| Crystal | Symmetry | Functional | Result |
|---|---|---|---|
| rhombohedral ordered KBr0.625Cl0.375 | R-3m, No. 166 | r2SCAN+rVV10 shifted to the HSE06 gap | refractive index extrapolated to infinite wavelength 1.59; high-frequency dielectric constant 2.52; n at 589 nm 1.61; double refraction at long wavelengths 0.001; birefringence at a wavelength of 589 nm 0.001; V-number 42 |
| cubic AmNaO6Ra2 | Fm-3m, No. 225 | r2SCAN shifted to the HSE06 gap | refractive index extrapolated to infinite wavelength 2.01; high-frequency dielectric constant 4.06; n at 589 nm 2.06; V-number 28; photon energy at which the direct absorption coefficient reaches 1 μm⁻¹ 4.44 eV; calculated absorption onset relative to the band gap 0.72 eV |
| tetragonal LiUO2(PO4)·4H2O | P4/n, No. 85 | r2SCAN+rVV10 shifted to the HSE06 gap | refractive index extrapolated to infinite wavelength 1.60; high-frequency dielectric constant 2.56; n at 589 nm 1.62; double refraction at long wavelengths 0.090; birefringence at a wavelength of 589 nm 0.088; V-number 50 |
| orthorhombic CsIrNbO6 | Imma, No. 74 | r2SCAN shifted to the HSE06 gap | refractive index extrapolated to infinite wavelength 2.67; high-frequency dielectric constant 7.10; n at 589 nm 2.59; double refraction at long wavelengths 0.411; birefringence at a wavelength of 589 nm 0.047; photon energy at which the direct absorption coefficient reaches 1 μm⁻¹ 1.40 eV |